Simulation summary

With r2SCAN+rVV10, we obtain for a lone Cu adatom on two epitaxial W monolayers strained to the in-plane lattice of the underlying Mo(110) (remark: the added element's arrangement is assumed) a shortest adatom–W bond length at the global-minimum site of 2.50 angstrom, a Δz from the clean surface's topmost atom, at the most stable binding site of 1.90 angstrom, a Bader charge at the lowest-energy site of -0.22 e and an unsigned Hirshfeld spin moment of the adatom in its ground-state adsorption site of 0.00 μ_B.

With r2SCAN+rVV10, we obtain for a single Co adatom on one layer of pseudomorphic W on Ta(110) (remark: the added element's arrangement is assumed) an adatom–W bond length (shortest) at the lowest-barrier diffusion transition state of 2.38 angstrom, a Δz from the clean surface's topmost atom, at the saddle point of the hop with the lowest activation energy of 1.79 angstrom, a Bader charge at the saddle point of the lowest-barrier hop of -0.20 e and an adatom local spin magnetic moment, magnitude, by Hirshfeld analysis at the saddle of the minimum-barrier hop of 1.92 μ_B.

Calculations on Ir/W(100) (single adatom) with r2SCAN+rVV10 (remark: the slab's magnetism may be an artefact) yield a shortest adatom–W bond length at the global-minimum site of 2.58 angstrom, a Δz from the clean surface's topmost atom, at the most stable binding site of 1.14 angstrom, a Bader charge at the lowest-energy site of -1.23 e and an unsigned Hirshfeld spin moment of the adatom in its ground-state adsorption site of 0.00 μ_B.

Calculations on a lone Ni adatom on the bare (001) facet of tetragonal W2N (isotypic with β-Mo2N) with rev-vdW-DF2 (remark: the adatom is metastable, as it's lower once it enters or rearranges the surface; the surface is metastable, as it has a lower form) yield a shortest adatom–W bond length at the global-minimum site of 2.52 angstrom, a Δz from the clean surface's topmost atom, at the most stable binding site of 1.12 angstrom, a Bader charge at the lowest-energy site of -0.41 e and an unsigned Hirshfeld spin moment of the adatom in its ground-state adsorption site of 0.00 μ_B.